Crystal, Symmetry, System, Method, Remark, net unpaired spin inside the atomic Voronoi polyhedron [electrons]
m-HfO₂, -, "aluminum on the hafnium site next to lanthanum on the hafnium site, charge -1, spin 1/2, about C1 symmetry, nucleus: Hf with 7 O at 2.02 to 2.32 Å, 2.13 Å from the atom with the most spin", r2SCAN on HSE06 geometries, this charge is never the stable one, -0.015
4H-SiC, P63mc, "B on Si's site next to Be on Si's site, 4H polytype, charge 0, spin 1/2, on the hexagonal site of Si and the hexagonal site of Si, about C1 symmetry, nucleus: Si with 4 C at 1.87 to 1.90 Å, 1.87 Å from the atom with the most spin", DD-PBE0 on HSE06 geometries, the cell is far too small for this state, 0.001